C5N4 [R3c] by rev-vdW-DF2 (remark: doubtful) -> average electron effective mass 2.35 m₀
ordered In0.5Ga0.5Te [P3m1] by PBEsol+D3(BJ) (remark: doubtful: the gap is so narrow that the bands may be inverted) -> average electron effective mass 0.07 m₀
Rb5CuBiAs [R3m] by PBEsol -> average electron effective mass 0.15 m₀
YSc2Al2N5 [C2/m], +0.5% equibiaxial strain in (001) by r2SCAN -> average electron effective mass 0.41 m₀